Computed values

Q: What does RPBE//rev-vdW-DF2 give for the Mo((CH3)3CN) adsorbate on the Mo(111) slab (remark: the same calculation in rev-vdW-DF2 missed its lab check)?
A: The formation energy referenced to solid Mo and gas-phase CH4, NH3 and H2 is 3.15 eV.

Q: What does RPBE//rev-vdW-DF2 give for RuO(CH2CHCHCH2) adsorbed on the Ru(10-11) surface (remark: the same calculation in rev-vdW-DF2 missed its lab check)?
A: The formation energy referenced to solid Ru and gas-phase CH4, H2O and H2 is 4.38 eV.

Q: What does hybrid DFT (HSE06) give for interstitial O2 in low-density a-InGaZnO4 (5.53 g/cm³) (void-adjacent site where it sits as triplet O2 in charge state 0, neither O bonded to a metal, EF at the CBM, relative to O2 gas) (remark: a learned potential made the glass; not checked against measurements, and a related check on crystals missed; without dispersion; one site in one model; includes a lasting rearrangement of the glass)?
A: The defect formation energy E^f[X^q] for q = -1 is 0.16 eV.